DFT results

At the DFT (PBEsol) level, the Fe4Ni (10-11) surface (space group R-3m) (d_slab = 4.2 Å) shows an electronic density of states near the Fermi level (within about 0.2 eV) of 1.179 states/eV per atom, a degree of spin polarisation around EF of -50.06 % and a maximum local spin moment of 2.747 μ_B.
At the EAM (force field) level, Pt2Al (space group Pnma) (remark: doubtful: it relaxed to a cell whose proportions differ from the given one's by over 8%) shows a polycrystalline shear modulus in the Voigt-Reuss-Hill approximation of 58.37 GPa, a Young's modulus (Voigt–Reuss–Hill average) of 161.3 GPa, a Poisson's ratio (Hill) of 0.382, a polycrystalline longitudinal sound velocity of 4.454 km s⁻¹, a polycrystalline shear wave velocity of 1.949 km s⁻¹ and an elastic Debye temperature θD of 265.5 K.
At the HSE06 hybrid DFT level, a neutral Ag-on-Au antisite defect in Au3Ag2Bi3 (space group P6_3/mcm) (32-atom supercell) (remark: doubtful: the cells may differ in a second way, such as a distortion that only some of them made, so their differences needn't come from the stated change) shows an electronic density of states near the Fermi level (within about 0.4 eV) of 0.304 states/eV per atom.
According to r2SCAN meta-GGA, the HfMnIr2 (110) surface (space group Fm-3m) (d_slab = 4.4 Å) has a specific surface energy of 2.08 J/m^2.